Calculated properties

[hybrid DFT (HSE06)] pyrite-type PtSb2 in Pa-3, -2.25% biaxial strain in the (001) plane: density of states within about 0.4 eV of the Fermi energy = 0.075 states/eV per atom, energy difference ΔE with respect to the unstrained lattice = 21.94 meV/atom, average of the two in-plane principal stresses (tension taken as positive) = -7.219 GPa
[DFT (r2SCAN)] LaPtGa3 in Fmm2: density of states within about 0.4 eV of the Fermi energy = 0.425 states/eV per atom
[DFT (PBEsol)] tetragonal Gd3TiO in No. 115, with the lattice vectors of Gd3ZrO (remark: doubtful): density of states within about 0.4 eV of the Fermi energy = 1.199 states/eV per atom, maximum zone-centre vibrational frequency of the computational cell = 373.1 1/cm, maximum atom-resolved spin moment = 6.942 Bohr magnetons
[DFT (PBEsol)] monoclinic Ba4CuAu in No. 10: density of states within about 0.4 eV of the Fermi energy = 0.914 states/eV per atom, maximum zone-centre vibrational frequency of the computational cell = 101.1 1/cm, mixing enthalpy with respect to I4/mmm Ba2Cu and I4/mmm Ba2Au = 0.633 meV/atom
[optB88-vdW] orthorhombic Ba2MgCa in No. 44: density of states within about 0.4 eV of the Fermi energy = 1.076 states/eV per atom
[r²SCAN+rVV10] GeSi11C2 in R3m: density of states within about 0.4 eV of the Fermi energy = 0.083 states/eV per atom
[r²SCAN-L] tetragonal Mg2ScAg in No. 123: density of states within about 0.4 eV of the Fermi energy = 0.718 states/eV per atom
[DFT (LDA)] La2RuPtSi6 in Amm2: density of states within about 0.4 eV of the Fermi energy = 0.329 states/eV per atom
[hybrid DFT (HSE06)] orthorhombic Mn3FeRu2Ni3Ga3 in No. 44: density of states within about 0.4 eV of the Fermi energy = 0.296 states/eV per atom, spin polarization near the Fermi level = 10.48 %, maximum atom-resolved spin moment = 4.049 Bohr magnetons, mixing enthalpy with respect to F-43m MnRuNiGa and F-43m MnFeNiGa = 2.983 meV/atom
[hybrid DFT (HSE06)] tetragonal Zr8CuRuRh2 in No. 139: density of states within about 0.4 eV of the Fermi energy = 0.554 states/eV per atom, maximum zone-centre vibrational frequency of the computational cell = 234.5 1/cm, mixing enthalpy with respect to P4/mmm Zr4RuRh and P4/mmm Zr4CuRh = 6.358 meV/atom
[hybrid DFT (HSE06)] tetragonal Cu2NiCo in No. 123: density of states within about 0.4 eV of the Fermi energy = 0.250 states/eV per atom, spin polarization near the Fermi level = -8.19 %, maximum atom-resolved spin moment = 2.433 Bohr magnetons
[rSCAN] Si3C2Sn in Cm: density of states within about 0.4 eV of the Fermi energy = 0.072 states/eV per atom